{"formula": "Y2NiAl4Ge2", "sg": "No. 139", "case": "-3.6% biaxial strain in the (110) plane", "xc": "PBEsol", "density of electronic states g(E) within roughly 0.2 eV on either side of the Fermi level [states/eV per atom]": 0.337, "strain energy per atom [meV atom⁻¹]": 37.16, "half-trace of the in-plane stress tensor (compression negative) [GPa]": -9.735}
{"formula": "Kr", "sg": "P63/mmc", "case": "+1% uniaxial strain along [1-100]", "xc": "SevenNet-0+D3(BJ) (machine-learned potential)", "volume per atom [Å^3/atom]": 52.1}